Simulation summary

transformation of Si(CH3)2(OSiH3)(CH2CH3) plus HF into SiF(CH3)2(CH2CH3) plus SiH3(OH) under aqueous conditions, undissociated molecules at 1 mol/L in pure water, no explicit solvent; PBE0-D3(BJ)/SMD//B3LYP-D4 (remark: checked against only a few measurements; the continuum hydrates HF too weakly); ΔG_rxn at 25 °C: -32.9 kJ/mol
the aqueous reaction Si(OH)2(OSiH3)(C(CH3)3) + H3PO4 → Si(OH)2(C(CH3)3)(OP(O)(OH)2) + SiH3(OH), undissociated molecules at 1 mol/L in pure water, no explicit solvent; ωB97M-V/C-PCM//B3LYP-D4 (remark: checked against only a few measurements); ΔG_rxn at 25 °C: 8.9 kJ/mol
the aqueous reaction HF + B(NH2)2(NHB(NH2)2) → BF(NH2)2 + B(NH2)3, undissociated molecules at 1 mol/L in pure water, no explicit solvent; ωB97M-V/SMD//B3LYP-D4 (remark: checked against only a few measurements; the continuum hydrates HF too weakly); ΔG_rxn at 25 °C: -70.4 kJ/mol; electronic reaction energy: -53.1 kJ/mol
transformation of HBr plus Cd(OH)(SeH)(H2O)2 into CdBr(OH)(H2O)2 plus SeH2 under aqueous conditions, undissociated molecules at 1 mol/L in pure water, no explicit solvent; r²SCAN-D4/SMD//B3LYP-D4 (remark: checked against only a few measurements); ΔG_rxn at 25 °C: -45.4 kJ/mol
aqueous reaction NH2OH + H16OSi10 (SMILES O[SiH]1[SiH]2[SiH2][SiH]3[SiH2][SiH]([SiH2]2)[SiH2][SiH]1[SiH2]3) → H19NO2Si10 (SMILES NO[SiH](O)[SiH]1[SiH2][SiH]2[SiH2][SiH2][SiH2][SiH]([SiH2]2)[SiH2]1), undissociated molecules at 1 mol/L in pure water, no explicit solvent; LC-ωPBE-D3(BJ)/SMD//B3LYP-D4 (remark: checked against only a few measurements); ΔG_rxn at 25 °C: -36.9 kJ/mol
transformation of HCl plus Hf(OH)(OSiH3)3 into SiH3(OH) plus HfCl(OH)(OSiH3)2 under aqueous conditions, undissociated molecules at 1 mol/L in pure water, no explicit solvent; LC-ωPBE-D3(BJ)/SMD//B3LYP-D4 (remark: checked against only a few measurements); ΔG_rxn at 25 °C: -16.8 kJ/mol
the aqueous reaction CH3C(O)OOH + Si(OH)3(Ge(SiH3)3) → CH3COOH + Si(OH)3(OGe(SiH3)3), undissociated molecules at 1 mol/L in pure water, no explicit solvent; DLPNO-CCSD(T)/CBS//B3LYP-D4 plus ωB97M-V/SMD solvation (remark: checked against only a few measurements); ΔG_rxn at 25 °C: -446.7 kJ/mol
the aqueous reaction B(NH2)2(NHB(NH2)2) + H2O → B(NH2)3 + B(OH)(NH2)2, undissociated molecules at 1 mol/L in pure water, no explicit solvent; PBE0-D3(BJ)/SMD//B3LYP-D4 (remark: checked against only a few measurements); ΔG_rxn at 25 °C: -45.0 kJ/mol